First-principles data

| formula | system | theory | remark | energy of the transition state relative to the neutral site alone and H2 in the gas [eV] |
|---|---|---|---|---|
| O vacancy in the vicinity of the a-SiO2/a-Y2O3 interface | 1.3 Å into the amorphous Y2O3 from interface 1, total charge 0, reaction: among the atoms of the O vacancy + H2, a step that breaks Y-O, Y-H, Y-O and Y-H and forms Y-H, Y-O, Y-H and Y-H | r2SCAN+rVV10 | one path at one site in one model; a more direct path may be much lower; an end point may not be fully relaxed; more than one step, with one saddle converged; not checked against measurements | -0.62 |